Calculated properties

amorphous In-Ga-Zn oxide (In:Ga:Zn = 1:3:6), Ga atom (neighbours O at 1.83, 1.86 and 1.92 Å; H at 1.59 Å; nearest metal Zn at 3.02 Å; 1.59 Å from the defect) at an O vacancy holding one H (charge 0; as H on metal; the missing O was bonded to 2 Ga and 2 Zn; nearest metals Ga at 1.8 Å, Ga at 2.1 Å, Zn at 2.5 Å, Zn at 2.9 Å and Zn at 2.9 Å) by HSE06 on r²SCAN geometries (remark: not checked against measurements; a learned potential made the glass; this method's Ga and In couplings were 30 to 70% too small in two measured radicals; the isotropic part lacks core polarization; this form is never the stable one in HSE06) → isotropic ⁶⁹Ga hyperfine interaction A_iso 202 MHz, ⁶⁹Ga principal hyperfine coupling (smallest in magnitude) 192 MHz, intermediate-magnitude principal value of the ⁶⁹Ga hyperfine tensor 192 MHz, principal ⁶⁹Ga hyperfine coupling constant of largest magnitude 220 MHz
amorphous oxide of Ga and Zn in the atomic ratio 5:1, Ga atom (neighbours O at 1.88, 1.93, 2.04 and 2.19 Å; H at 1.71 Å; nearest metal Ga at 2.67 Å; 1.71 Å from the defect) at an O vacancy holding one H (charge 0; as H on metal; the missing O was bonded to 2 Ga and 1 Zn; nearest metals Ga at 1.8 Å, Zn at 2.0 Å, Ga at 2.2 Å, Ga at 2.6 Å and Ga at 2.8 Å) by LAK on r²SCAN geometries (remark: not checked against measurements; a learned potential made the glass; it may ionize in a larger cell; the isotropic part lacks core polarization; this form is never the stable one in HSE06) → isotropic ⁶⁹Ga hyperfine interaction A_iso 371 MHz, ⁶⁹Ga principal hyperfine coupling (smallest in magnitude) 347 MHz, intermediate-magnitude principal value of the ⁶⁹Ga hyperfine tensor 348 MHz, principal ⁶⁹Ga hyperfine coupling constant of largest magnitude 419 MHz